{"formula": "rhombohedral La4Zn2Ga", "sg": "R-3m, #166", "xc": "HSE", "DOS within ~0.2 eV of E_F [states/eV per atom]": 0.895, "arithmetic mean of the Voigt and Reuss shear moduli [GPa]": 13.99, "Hill Young's modulus E_H [GPa]": 37.38, "elastic tensor component C11 [GPa]": 64.90, "elastic tensor component C12 [GPa]": 34.67, "elastic tensor component C13 [GPa]": 15.98}
{"formula": "hexagonal Ga2SbAs", "sg": "P-6m2, #187", "xc": "r²SCAN", "DOS within ~0.4 eV of E_F [states/eV per atom]": 0.390}
{"formula": "orthorhombic AgFe2SbTe4", "sg": "Aem2, #39", "case": "(001) in-plane biaxial strain of -2.4%", "xc": "HSE", "largest on-site spin moment [μB]": 3.327}
{"formula": "monoclinic PtRuGeSi", "sg": "Pm, #6", "xc": "BLYP", "mean atomic volume [A^3/atom]": 16.3}
{"formula": "Mg2V2O7", "sg": "P-1", "case": "+3% biaxial strain in the (001) plane", "xc": "HSE", "theoretical E_gap [eV]": 4.38}
{"formula": "tetragonal Fe2InSi", "sg": "P4/mmm, #123", "case": "FM spin arrangement", "xc": "PBEsol+SOC", "DOS within ~0.4 eV of E_F [states/eV per atom]": 0.976, "largest on-site spin moment [μB]": 0.744, "largest orbital moment magnitude on any atom [μB]": 0.040}
{"formula": "A15 Fe", "xc": "r2SCAN-L", "DOS within ~0.2 eV of E_F [states/eV per atom]": 0.874, "near-E_F spin polarization [%]": -36.10, "largest on-site spin moment [μB]": 2.586, "experimental value": "Fe (fcc, Fm-3m): ordered moment 0.7 μB (for Fe, metastable fcc phase)"}
{"formula": "C5H3Br2N", "sg": "Fmm2", "xc": "BEEF-vdW", "formation energy [eV/atom]": -0.04}
{"formula": "tetragonal SrMg2Pt4Si4", "sg": "I-42m, #121", "case": "at a pressure of 5 GPa", "xc": "MS2", "DOS within ~0.4 eV of E_F [states/eV per atom]": 0.274}
{"formula": "MnPtNi4", "sg": "C2/m", "xc": "GGA-PBEsol", "average of the 12 shortest interatomic distances from the Mn site [Å]": 2.528}
{"formula": "hexagonal MoS2", "sg": "P-6m2, #187", "case": "(0001) in-plane biaxial strain of +3%", "xc": "HSE06+D3", "out-of-plane strain normal to (0001) [%]": -0.960}
{"formula": "Ga2TeSe4", "sg": "I4/m", "case": "+2% uniaxial strain along [001]", "xc": "r²SCAN", "orientationally averaged effective hole mass (harmonic average) [m_e]": 1.170, "strain-induced change in total energy [meV per atom]": 2.490, "axial stress under uniaxial loading (tensile positive) [GPa]": 1.566}